r2SCAN+rVV10 run on PtSbSe4 in C2/m finished: volume per atom = 24.0 Å³ per atom